We ran r2SCAN+rVV10 on the reaction CoCp2 → Co(C5H5)* + C5H5* (CoCp2 = bis(cyclopentadienyl)cobalt) on a-HfO2 with an OH site density of 6.7 sites/nm² (1.19 nm² of surface per supercell) (remark: not checked against measurements; a structure isn't fully relaxed; its electronic state is in doubt; one patch of a glass that a learned potential made) and found that its reaction energy (from the separated reactants to the adsorbed products) is 0.13 eV.